LiEu3O4 (space group Pnma) by r2SCAN → B0 99 GPa
Ca₂P₂Se₆ (space group #14) by r2SCAN → B0 34 GPa
BGO (Bi₄Ge₃O₁₂) by r2SCAN → B0 57 GPa
Ho₆NpO₁₂ (space group #148) by r2SCAN → B0 156 GPa
Cr3Ni12Zn (space group P4/mmm) by r2SCAN → B0 194 GPa
Pd₄InAs (space group #26) by r2SCAN → B0 124 GPa
Sr3Sc4O9 (space group R3) by r2SCAN → B0 133 GPa
Ta₄Ni₃ (space group #191) by r2SCAN → B0 226 GPa
Ru₂Ir₂PtB₅ (space group #44) by r2SCAN → B0 280 GPa
half-Heusler LiMgP (space group F-43m) by r²SCAN+rVV10 → B0 58 GPa
Hf₃Fe₈Sn (space group #160) by r2SCAN → B0 157 GPa
Zr₂Cu₂Al (space group #65) by r2SCAN → B0 120 GPa
Ca₂Pt₂In (space group #15) by r²SCAN+rVV10 → B0 80 GPa
B2 SrO by r²SCAN+rVV10 → B0 106 GPa [experiment: SrO (phase not stated): bulk modulus = 86.5 GPa (160 K, from single-crystal elastic constants)]
melilite-type Ba₂ZnGe₂O₇ by r2SCAN → B0 84 GPa
SnGeO4 (space group Cmmm) by r2SCAN → B0 229 GPa